At the rev-vdW-DF2 level, Hf(CH3O)(MeCp)2(NH3) adsorbed on Hf/N-terminated HfN(100) shows a shortest bond from adsorbate Hf to surface N of 2.26 Å, a shortest bond from adsorbate Hf to surface Hf of 3.23 Å, a shortest bond from adsorbate C to surface Hf of 2.60 Å, a shortest bond from adsorbate O to surface Hf of 2.16 Å, a shortest bond from adsorbate N to surface Hf of 2.65 Å and a longest Hf-C bond length within the adsorbate of 2.73 Å.